1. a shorted capacitor of tetragonal (P4mm) BaTiO3 (001) on SrO-ended SrRuO3(001) and under SrO-ended SrMoO3(001), 17 cation planes thick, ending in TiO2, cubic perovskite SrRuO3 and cubic perovskite SrMoO3 strained to fit the film, abrupt single-domain model, polarized away from the top interface, reached by spontaneous reversal from the opposite polarity, at the interface that the polarization points away from: r2SCAN+rVV10 (remark: not checked against measurements) areal density of contacts from the film's Ti to the electrode's O 6.4 per nm², shortest length of contacts from the film's Ti to the electrode's O 2.04 Å, mean length of contacts from the film's Ti to the electrode's O 2.04 Å, areal density of contacts from the film's O to the electrode's Sr 25.4 per nm², shortest length of contacts from the film's O to the electrode's Sr 2.64 Å, mean length of contacts from the film's O to the electrode's Sr 2.64 Å